DFT results

With HSE06, we obtain for near-interface Ga dangling bond (N3 backbonds) + NH2, SiO2 on polar Al0.25Ga0.75N (0.6 Å into Al0.25Ga0.75N from its metal-face (0001) plane, which forms interface 1 with SiO2) (remark: one site in one model; a lower structure may be missing; the passivant also bonds to other atoms; its depth differs with its charge; this method missed its lab check) a trap energy ET − EV for the +2/0 transition, with respect to the Al0.25Ga0.75N valence band of 0.65 eV.